First-principles data

We ran RPBE ΔSCF on r2SCAN+rVV10 geometries on an N atom (in C6H14N; bonded to 2 C, and to Ru of the surface) of the adsorbed product of the step SiH3(NiPr2) → SiH3* + NiPr2* on bare Ru(0001) (coverage 0.99 per nm²) (remark: its lab check passed, but had no case like this; the product may have lower forms) and found that its N 1s core-level binding energy relative to E$_F$ (calibrated against one experimental peak) is 397.23 eV.
When an N atom (bonded to 3 Si at 1.73 to 1.74 Å; 2.7 Å into the amorphous SiO2 from the interface) in a stack of SiO$_2$/Si(110) structure after nitridation is calculated with HSE06 ΔSCF (remark: atoms' shifts narrowly missed their lab check; one small model of the interface), the binding energy of the nitrogen 1s core level with respect to the top of the silicon valence band, calibrated on one measured line is 397.61 eV.